Task: estimate the RPBE//rev-vdW-DF2 result for CH$_2$CCH$_2$ adsorbed on the Mo(321) surface (remark: the same calculation in rev-vdW-DF2 missed its lab check on binding energies).
Answer: ΔG$_{ads}$ (harmonic approximation, 200 °C, 10 Pa) -0.61 eV, ΔG$_{ads}$ (harmonic approximation, 300 °C, 10 Pa) -0.33 eV and ΔG$_{ads}$ (harmonic approximation, 400 °C, 10 Pa) -0.06 eV